DFT results

The (010) surface of Ta2AsP (space group Imm2) (6.8 Å film) was studied in SevenNet-l3i5 (machine-learned potential), where its γ_surf equals 2.06 J m⁻².
Within PBEsol, the (010) surface of zirconium germanate (space group Cmmm, #65) (13.4 Å film) is found to have a γ_surf of 1.07 J m⁻².
The (110) surface of C11b HfPd2 (9.7 Å film) was studied in PET-OMat-S (machine-learned potential), where its γ_surf equals 1.44 J m⁻².
In the lab, ZrO2 (tetragonal, P42/nmc) shows a mean surface energy of 0.9 J/m² (powder, nanostructure, surface enthalpy, nanocrystalline, area from XRD crystallite size, oxide melt solution calorimetry). The (100) surface of ZrO2 (space group P42/nmc) (9.0 Å film) was studied in LDA (remark: doubtful: it includes the strain energy of another functional's geometry), where its γ_surf equals 1.77 J m⁻².